First-principles data

r2SCAN+rVV10 run on clean Ir(111) surface, surface Ir atom (bonded to 9 Ir, and to Br of the adsorbate; level with the adsorbate-free surface's top heavy atom; one of 3 alike) beside reacted HBr (split into Br (on Ir) and H (on Ir)), at a coverage of 0.98/nm² (remark: other products may be lower) finished: minimum Ir–Ir bond length = 2.64 Å, d_max(Ir–Ir) = 2.81 Å, Ir–Br bond length to the adsorbate = 2.60 Å